First-principles data

formula & theory & remark & hopping rate per path along the step edge, at its foot, at 25 °C [s⁻¹] & hopping rate per path along the step edge, at its foot, at 100 °C [s⁻¹] & hopping rate per path along the step edge, at its foot, at 250 °C [s⁻¹] & hopping rate per path along the step edge, at its foot, at 400 °C [s⁻¹] \\
\hline
single Al adatom at a B-type step on Al(111) with Zn in every other edge site & transition-state theory on PBEsol with r2SCAN+rVV10's prefactor & the same calculation in r2SCAN+rVV10 missed its lab check on barriers; the adatom is metastable, as it's lower once it enters or rearranges the surface; the added element's arrangement is assumed & 1.3e+06 & 2.5e+07 & 7.6e+08 & 5e+09 \\